Computed values

r²SCAN+rVV10 gives SiO2(001) [P4_12_12]/Si2CN4(100), coincidence cell 2 an interfacial work of separation of 1.37 J/m2, a closest atomic contact across the interface of 1.62 Å and an interface dipole barrier of -0.0317 eV.

r²SCAN+rVV10 predicts that ScB2(0001)/hexagonal CdS(0001)A (remark: this method failed a lab check: work of separation) has an interfacial work of separation of 2.53 J/m2.

r²SCAN+rVV10 gives TiO2(112) [I4_1/amd]/Ga2AsP(001) [zincblende (100)] an interfacial work of separation of 0.872 J/m2, a closest atomic contact across the interface of 1.86 Å and an interface dipole barrier of 0.616 eV.

r²SCAN+rVV10 predicts that KBr(110)/Rb2S5(001), coincidence cell 2 has an interfacial work of separation of 0.256 J/m2, a closest atomic contact across the interface of 3.28 Å and an interface dipole barrier of -0.0610 eV.

r²SCAN+rVV10 predicts that TiN(100)/Os(10-10) has an interfacial work of separation of 3.14 J/m2, a closest atomic contact across the interface of 2.16 Å and a contact potential of -2.42 eV.

r²SCAN+rVV10 gives Zr5Te4(110)/SrS(100) (remark: this method failed a lab check: work of separation) an interfacial work of separation of 0.517 J/m2.

r²SCAN+rVV10 gives LiF(100)/NaLuS2(0001), coincidence cell 2 an interfacial work of separation of 0.318 J/m2, a closest atomic contact across the interface of 2.27 Å and an interface dipole barrier of 0.360 eV.

r²SCAN+rVV10 gives Au(110)/NiFe2O4(100) [spinel (110)] (remark: this method failed a lab check: work of separation) an interfacial work of separation of 1.13 J/m2.

r²SCAN+rVV10 predicts that α-W(110)/AlGaN2(110) [wurtzite (10-10)], coincidence cell 3 (remark: this method failed a lab check: work of separation) has an interfacial work of separation of 3.22 J/m2.

r²SCAN+rVV10 predicts that InGaAs2(100) [zincblende (110)]/LiZnN(110) has an interfacial work of separation of 0.934 J/m2, a closest atomic contact across the interface of 1.96 Å and an interface dipole barrier of 1.33 eV.

r²SCAN+rVV10 gives Pd(111)/lithium niobate-structured LiTaO3(10−10) (remark: this method failed a lab check: a work of adhesion's change between two substrates) an interfacial work of separation of 1.06 J/m2, a work of adhesion (lesser of the work of separation and twice the metal surface energy) of 1.06 J/m2 and a contact angle (CA) of 116 deg.

r²SCAN+rVV10 gives Mo(110)/LuPd(110) an interfacial work of separation of 3.31 J/m2, a closest atomic contact across the interface of 2.64 Å and a contact potential of 1.11 eV.